Simulation summary

Formula  Symmetry  Case  Method  Remark  Result
NbWS4  -  2D slab, under an in-plane biaxial strain of -1.5%  PBE  -  electronic density of states near the Fermi level (within about 0.2 eV) 0.483 states/eV per atom; E_strained − E_unstrained 6.894 meV per atom; mean in-plane 2D stress (positive = tensile) -2.446 N/m
GeSi5N8  Pm  -0.8% isotropic strain within the (001) plane  vdW-DF2  -  calculated Eg 4.27 eV
FeS  -  sheet, +1.5% uniaxial strain in its plane, at right angles to a shortest lattice vector  PBEsol  -  average nearest-neighbour interatomic distance 2.151 Å; vertical distance between the top and bottom atoms 2.432 Å; minimum distance from S to its nearest neighbors 2.151 Å; maximum first-shell bond length around sulfur 2.163 Å; resulting in-plane strain in the transverse direction -0.995 %
Ni3ISn2N  R3m  -  MACE-MPA-0 (machine-learned potential)  -  compression modulus 56 GPa
InGaAl2P4  R3m  -2% isotropic strain within the (0001) plane  HSE06  -  calculated lowest direct bandgap 2.365 eV
HAlO2  Pnnm  -  PBEsol+D3  doubtful: it includes the strain energy of another functional's geometry  total energy with respect to the Pnma structure -2.03 meV per atom
Ta2Se5  I4/mmm  -  r²SCAN+rVV10  doubtful: it includes the strain energy of another functional's geometry  formation enthalpy -0.26 eV per atom
RuNiCo3  I4mm  on the lattice of RuNiAl3  PBE  -  net magnetization 1.57 μB per atom